DFT results

## MnCr2GeSe6 (space group R3)
r2SCAN results
electron effective mass in the ab plane: 2.6 m_0
m_e* along c: 2.2 m_0